Computed values

| compound | system | theory | remark | result |
|---|---|---|---|---|
| cyclo[CH(CH2CH3)CH2CH2CH2CH2CH2]* → cyclo[C(CH2CH3)CH2CH2CH2CH2CH2]* + H* on Mo(111) | - | r²SCAN+rVV10//rev-vdW-DF2 | not checked against measurements | reaction energy relative to isolated adsorbed species, without coadsorbate interactions -0.09 eV |
| clean ruthenium (0001) surface | reaction NMe2* → NMe* + CH3* (ligand's decomposition on a metal; following HNMe2 → NMe2* + H), surface supercell of 1.01 nm² | rev-vdW-DF2//r²SCAN+rVV10 | not checked against measurements | energy of the products relative to the reactants -0.90 eV; E_rxn to the product, at the best site located -1.00 eV |